Computed values

Formula	Symmetry	Method	Energy given off on taking up solid Mg [eV per Mg atom]	Mass that the first step takes up as Mg [%]
PrOs₂Si₂	I4/mmm	r2SCAN	0.00	0.0